{"compound": "ordered Sn0.5Ge0.25Si0.25", "space_group": "P-4m2, No. 115", "system": "under +0.5% of biaxial strain in the (001) plane", "method": "hybrid DFT (HSE06)", "calculated widest band gap in the vicinity of the Fermi level [eV]": 0.544, "calculated highest occupied to lowest unoccupied eigenvalue gap [eV]": 0.544}
{"compound": "ordered MgGe0.5Si0.5N2", "space_group": "P21, No. 4", "system": "Sb_Si defect, 1 in 4", "method": "PBEsol+D3", "calculated widest band gap in the vicinity of the Fermi level [eV]": 2.495, "calculated highest occupied to lowest unoccupied eigenvalue gap [eV]": 0.000}